optPBE-vdW gives a (1 1 0)-oriented surface of FeTi₃N in Cmcm (11.4 Å film) a work function Φ of 3.34 eV.
DFT-PBEsol gives Sn replacing Al (Sn_Al) (site 2 of 3) in Al₄GaAu₃La₂ in P4̄m2 (12.5% Sn) a density of states within about 0.4 eV of the Fermi energy of 0.430 states/eV per atom.